We ran DFT (PBEsol) on SrTaP2Cl (Ima2) and found that its lattice constant a is 9.753 Å, its lattice constant b is 6.940 Å, its lattice constant c is 6.724 Å, its density is 5.341 g/cm³ and its mean distance to the nearest neighbour is 2.500 Å.

We ran DFT (PBEsol) on HgS (No. 186) (+0.75% biaxial strain in the (0001) plane) and found that its lowest optical phonon at the zone centre (negative if imaginary) is 23.04 cm⁻¹.

When CuYLaS4 (No. 107) is calculated with DFT (PBEsol), the volume is 19.8 Å³ per atom.

When Zr2NbTe6 (No. 12) is calculated with DFT (PBEsol), the density is 7.072 g/cm³, the mean distance to the nearest neighbour is 2.832 Å, the lattice constant a is 19.65 Å, the lattice constant b is 3.776 Å, the lattice constant c is 6.588 Å and the β of the conventional cell is 90.09 °.